tetragonal Ba2SrNa [P4mm] by r2SCAN+SOC → formation energy 0.0 eV/atom
tetragonal Ta5Rh [P4/mmm], +2% biaxial strain in the (001) plane, other dimensions held by DFT (LDA) → average DOS within approximately ±0.2 eV of the Fermi level 0.863 states/eV per atom